Simulation summary

When the (110) surface of BaCaZnIn (F-43m) (13.9 Å film) is calculated with GGA-PBEsol, the surface energy is 0.58 J/m².

When orthorhombic Ir5Rh(1 1 0) (No. 38) (6.9 Å film) is calculated with PET-OMat-S (machine-learned potential), the surface energy is 2.59 J/m².

We ran r2SCAN meta-GGA on trigonal CsTlZn2Sb2(11-20) (No. 164) (6.8 Å film) and found that its surface energy is 0.37 J/m².

We ran SevenNet-0 (machine-learned potential) on the (110) surface of Nb5Pt4Cu (P4/mmm) (5.9 Å film) and found that its surface energy is 1.74 J/m².

When rhombohedral NiAu4Sn10(10-11) (No. 166) (7.9 Å film) is calculated with MACE-MPA-0 (machine-learned potential), the surface energy is 0.46 J/m².

We ran GGA-PBEsol on rhombohedral TiCo2Al2(11-20) (No. 160) (5.5 Å film) (remark: doubtful: the cells may differ in a second way, such as a distortion that only some of them made, so their differences needn't come from the stated change) and found that its surface energy is 1.74 J/m².

We ran r2SCAN+D3(BJ) on tetragonal TaNb2O6(0 0 1) (No. 136) (17.5 Å film) and found that its surface energy is 1.53 J/m².

We ran r2SCAN meta-GGA on trigonal ordered ZrNi2In0.5Ga0.5(10-10) (No. 164) (7.2 Å film) and found that its surface energy is 2.23 J/m².

We ran HSE06 hybrid DFT on monoclinic ordered Sr0.2Ca0.8S(1 0 0) (No. 12) (5.8 Å film) and found that its surface energy is 1.32 J/m².

When orthorhombic RbLiO(1 0 0) (No. 62) (9.7 Å film) is calculated with GGA-PBEsol, the surface energy is 0.46 J/m².

When the (3 1 1) surface plane of cubic barium hexaboride (BaB6) (No. 221) (6.4 Å film) is calculated with HSE06 hybrid DFT (remark: doubtful: it includes the strain energy of another functional's geometry), the surface energy is 2.44 J/m².

When monoclinic Au2GaTe3(0 1 0) (No. 9) (13.1 Å film) is calculated with r2SCAN+SOC (remark: doubtful: it includes the strain energy of another functional's geometry), the surface energy is 0.31 J/m².

We ran GGA-PBEsol on the (100) surface of ThRh2B2C (I4/mmm) (5.8 Å film) and found that its surface energy is 2.47 J/m².

We ran HSE06 hybrid DFT on rhombohedral HgInPSe(11-20) (No. 160) (12.6 Å film) and found that its surface energy is 0.39 J/m².

When the (110) surface of TaNb9 (P4/mmm) (9.2 Å film) is calculated with MACE-MPA-0 (machine-learned potential), the surface energy is 2.05 J/m².

When cubic Mg2Sc6N(1 1 1) (No. 225) (10.4 Å film) is calculated with MACE-MPA-0 (machine-learned potential), the surface energy is 1.06 J/m².

We ran r2SCAN+D3(BJ)-ATM on cubic CdHfF6(0 0 1) (No. 225) (4.2 Å film) and found that its surface energy is 0.42 J/m².

We ran r2SCAN meta-GGA on post-perovskite calcium stannate(1 1 0) (9.0 Å film) and found that its surface energy is 1.69 J/m².

We ran GGA-PBEsol on monoclinic KAlS2(0 0 1) (No. 15) (7.6 Å film) and found that its surface energy is 0.58 J/m².

When the (11-20) surface of Au2GeSb (R-3m) (4.0 Å film) is calculated with SevenNet-0 (machine-learned potential), the surface energy is 0.40 J/m².

When trigonal Mg2NiO3(11-20) (No. 164) (7.5 Å film) is calculated with r2SCAN+rVV10, the surface energy is 2.61 J/m².

When trigonal Pt2Ag(0001) (No. 164) (14.0 Å film) is calculated with HISS (remark: doubtful: it includes the strain energy of another functional's geometry), the surface energy is 1.13 J/m².

We ran GGA-PBEsol on tetragonal Hf2TaAu(1 1 0) (No. 123) (4.7 Å film) and found that its surface energy is 1.96 J/m².

We ran r2SCAN meta-GGA on orthorhombic ordered Mg0.2Hg0.4Zn0.4Te(1 0 0) (No. 44) (6.7 Å film) and found that its surface energy is 0.27 J/m².

When orthorhombic ordered Ba0.5Ca1.5Ge(1 1 0) (No. 26) (8.6 Å film) is calculated with HISS+SOC (remark: doubtful: it includes the strain energy of another functional's geometry), the surface energy is 0.66 J/m².

When tetragonal In2SbSe(1 1 0) (No. 123) (5.9 Å film) is calculated with DFT-LDA (remark: doubtful: it includes the strain energy of another functional's geometry), the surface energy is 0.35 J/m².

We ran PET-MAD-S 1.6 (machine-learned potential) on monoclinic Cs2SrSn2Se4(0 1 0) (No. 12) (4.2 Å film) (remark: doubtful: the cells may differ in a second way, such as a distortion that only some of them made, so their differences needn't come from the stated change) and found that its surface energy is 0.27 J/m².

When tetragonal La5Zn4Al(1 1 0) (No. 123) (10.4 Å film) is calculated with r2SCAN+SOC, the surface energy is 0.81 J/m².

When monoclinic Sc4GeO8(1 0 0) (No. 12) (5.0 Å film) is calculated with HSE06 hybrid DFT, the surface energy is 1.10 J/m².

When monoclinic CaHOAt(0 1 0) (No. 12) (8.3 Å film) is calculated with r2SCAN meta-GGA, the surface energy is 0.33 J/m².

We ran TM on rhombohedral CaZnSbH(11-20) (No. 166) (10.8 Å film) (remark: doubtful: it includes the strain energy of another functional's geometry) and found that its surface energy is 0.61 J/m².

When tetragonal Mg2TaPt3(1 0 1) (No. 123) (11.1 Å film) is calculated with GGA-PBEsol, the surface energy is 2.05 J/m².